DFT results

r2SCAN run on GaInAlBSb₄ (Pm) finished: ω_max(Γ) of the simulation cell = 497.6 cm-1
HSE06 run on VCu₂NaSe₄ (P4̄2m) finished: calculated Eg = 1.66 eV